{"formula": "triclinic Ni₂CoV₃(PO₄)₆", "sg": "P1", "xc": "r2SCAN+U", "C44 [GPa]": 64.3, "C55 [GPa]": 58.4, "C66 [GPa]": 61.5, "C14 [GPa]": 4.4, "C15 [GPa]": -0.8, "C16 [GPa]": -1.7}
{"formula": "cubic Ti-Fe-Ir compound TiFe₂Ir", "sg": "F4̄3m", "xc": "r²SCAN", "C11 [GPa]": 280, "C12 [GPa]": 160, "C44 [GPa]": 104}
{"formula": "rhombohedral KBOC (K₃B₆O₁₀Cl)", "sg": "R3m", "xc": "r²SCAN", "C11 [GPa]": 132, "C12 [GPa]": 27.4, "C13 [GPa]": 40.1, "C33 [GPa]": 60.7, "C44 [GPa]": 41.9, "C14 [GPa]": 18.4}
{"formula": "orthorhombic strontium nickel silicide SrNi₂Si₂", "sg": "Cmcm", "xc": "r²SCAN", "C44 [GPa]": 51.0, "C55 [GPa]": 18.2, "C66 [GPa]": 93.5}
{"formula": "orthorhombic Sr-Pd-In compound Sr₃Pd₃In", "sg": "Cmcm", "xc": "r²SCAN", "C11 [GPa]": 85.3, "C12 [GPa]": 40.2, "C13 [GPa]": 42.3, "C22 [GPa]": 61.2, "C23 [GPa]": 34.2, "C33 [GPa]": 69.7}
{"formula": "orthorhombic indium(II) selenide (InSe)", "sg": "Pmmn", "xc": "r2SCAN+rVV10", "C11 [GPa]": 77.5, "C12 [GPa]": 30.1, "C13 [GPa]": 25.0, "C22 [GPa]": 74.4, "C23 [GPa]": 34.4, "C33 [GPa]": 56.0}
{"formula": "La4AgIn", "sg": "P21/m", "xc": "r²SCAN", "C11 [GPa]": 64.4, "C12 [GPa]": 26.6, "C13 [GPa]": 32.3, "C22 [GPa]": 56.2, "C23 [GPa]": 28.4, "C33 [GPa]": 65.9}
{"formula": "monoclinic strontium calcium copper oxide SrCa₃Cu₂O₆", "sg": "Cm", "xc": "r²SCAN", "C46 [GPa]": 14.4}
{"formula": "tetragonal zirconium rhodium copper silicide ZrRhCuSi₂", "sg": "I4̄m2", "xc": "r²SCAN", "C11 [GPa]": 241, "C12 [GPa]": 131, "C13 [GPa]": 146, "C33 [GPa]": 294, "C44 [GPa]": 86.3, "C66 [GPa]": 110}
{"formula": "Y3PtAl3", "sg": "C2/m", "xc": "r²SCAN", "C46 [GPa]": 12.0}
{"formula": "monoclinic AuSiAs", "sg": "C2", "xc": "r²SCAN", "C44 [GPa]": 69.2, "C55 [GPa]": 69.2, "C66 [GPa]": 24.9, "C15 [GPa]": -28.3, "C25 [GPa]": -5.7, "C35 [GPa]": -53.3}
{"formula": "orthorhombic indium monochloride (InCl)", "sg": "Cmcm", "xc": "r2SCAN+rVV10", "C44 [GPa]": 13.1, "C55 [GPa]": 18.4, "C66 [GPa]": 8.0}
{"formula": "rhombohedral strontium silver selenide SrAg₂Se₂", "sg": "R3̄m", "xc": "r²SCAN", "remark": "elastically unstable", "C11 [GPa]": 103, "C12 [GPa]": 40.4, "C13 [GPa]": 30.1, "C33 [GPa]": 75.2, "C44 [GPa]": -1.1, "C14 [GPa]": -12.4}
{"formula": "monoclinic La₅As₄Te", "sg": "C2/m", "xc": "r2SCAN+rVV10", "C46 [GPa]": -16.6}
{"formula": "monoclinic lithium niobium oxide Li₂NbO₃", "sg": "C2/m", "xc": "r²SCAN", "C44 [GPa]": 49.0, "C55 [GPa]": 47.5, "C66 [GPa]": 103, "C15 [GPa]": 33.5, "C25 [GPa]": -13.3, "C35 [GPa]": 4.8}
{"formula": "orthorhombic Ru-Pd-Zn compound RuPd₄Zn₅", "sg": "Pmmm", "xc": "r²SCAN", "C11 [GPa]": 247, "C12 [GPa]": 152, "C13 [GPa]": 118, "C22 [GPa]": 186, "C23 [GPa]": 153, "C33 [GPa]": 233}
{"formula": "orthorhombic Tm-Co-Ga compound Tm₆Co₂Ga", "sg": "Immm", "xc": "r²SCAN", "C11 [GPa]": 115, "C12 [GPa]": 39.0, "C13 [GPa]": 42.7, "C22 [GPa]": 109, "C23 [GPa]": 33.5, "C33 [GPa]": 113}
{"formula": "Ca6PN2", "sg": "C2/m", "xc": "r²SCAN", "C44 [GPa]": 40.0, "C55 [GPa]": 29.7, "C66 [GPa]": 32.8, "C15 [GPa]": 10.6, "C25 [GPa]": -2.3, "C35 [GPa]": -14.1}
{"formula": "monoclinic lanthanum silver oxide LaAg₂O₄", "sg": "C2/c", "xc": "r²SCAN", "C44 [GPa]": 39.1, "C55 [GPa]": 45.5, "C66 [GPa]": 44.7, "C15 [GPa]": -21.5, "C25 [GPa]": -0.7, "C35 [GPa]": 11.3}
{"formula": "triclinic Pd₄Te₃Br₄", "sg": "P1̄", "xc": "r2SCAN+rVV10", "C45 [GPa]": -0.1, "C46 [GPa]": -1.1, "C56 [GPa]": -2.5}
{"formula": "hexagonal dysprosium rhodium silicide DyRh₃Si₂", "sg": "P6/mmm", "xc": "r²SCAN", "C11 [GPa]": 332, "C12 [GPa]": 87.9, "C13 [GPa]": 129, "C33 [GPa]": 394, "C44 [GPa]": 99.5}
{"formula": "C6H4CaN2O5", "sg": "P21/c", "xc": "r2SCAN+rVV10", "C46 [GPa]": 4.5}
{"formula": "Zr5AlPb2", "sg": "I4/mcm", "xc": "r²SCAN", "C11 [GPa]": 196, "C12 [GPa]": 84.5, "C13 [GPa]": 59.2, "C33 [GPa]": 170, "C44 [GPa]": 47.0, "C66 [GPa]": 67.3}
{"formula": "Li4CaB10O16(OH)4", "sg": "Pnc2", "xc": "r²SCAN", "C44 [GPa]": 24.5, "C55 [GPa]": 35.7, "C66 [GPa]": 72.3}
{"formula": "monoclinic rhodium germanide RhGe₂", "sg": "C2/m", "xc": "r²SCAN", "C44 [GPa]": 94.1, "C55 [GPa]": 79.9, "C66 [GPa]": 72.8, "C15 [GPa]": -4.0, "C25 [GPa]": 8.5, "C35 [GPa]": 0.9}
{"formula": "monoclinic sodium tin sulfide Na₆Sn₂S₇", "sg": "C2/c", "xc": "r²SCAN", "C11 [GPa]": 30.4, "C12 [GPa]": 17.4, "C13 [GPa]": 20.9, "C22 [GPa]": 51.1, "C23 [GPa]": 16.9, "C33 [GPa]": 36.1}
{"formula": "triclinic La-Ni-Rh-In compound La₆NiRhIn₂", "sg": "P1̄", "xc": "r²SCAN", "C11 [GPa]": 63.8, "C12 [GPa]": 37.8, "C13 [GPa]": 31.3, "C22 [GPa]": 63.5, "C23 [GPa]": 41.9, "C33 [GPa]": 62.4}
{"formula": "tetragonal magnesium scandium selenide MgSc₄Se₅", "sg": "I4/m", "xc": "r²SCAN", "C11 [GPa]": 156, "C12 [GPa]": 52.7, "C13 [GPa]": 37.4, "C33 [GPa]": 178, "C44 [GPa]": 30.9, "C66 [GPa]": 37.9}
{"formula": "rhombohedral Sb₁₀Se₃", "sg": "R3̄m", "xc": "r2SCAN+rVV10", "C11 [GPa]": 96.4, "C12 [GPa]": 29.4, "C13 [GPa]": 26.3, "C33 [GPa]": 35.8, "C44 [GPa]": 33.9, "C14 [GPa]": 18.2}
{"formula": "monoclinic Sr₂GeF₈", "sg": "C2/m", "xc": "r²SCAN", "remark": "elastically unstable", "C46 [GPa]": 10.1}
{"formula": "trigonal hafnium zirconium oxide HfZrO", "sg": "P3m1", "xc": "r²SCAN", "C11 [GPa]": 323, "C12 [GPa]": 98.5, "C13 [GPa]": 119, "C33 [GPa]": 302, "C44 [GPa]": 111, "C14 [GPa]": -29.6}
{"formula": "orthorhombic Sr-Ir-Zn compound Sr₄IrZn₃", "sg": "Pmm2", "xc": "r²SCAN", "C11 [GPa]": 64.7, "C12 [GPa]": 15.7, "C13 [GPa]": 24.2, "C22 [GPa]": 49.0, "C23 [GPa]": 27.0, "C33 [GPa]": 35.5}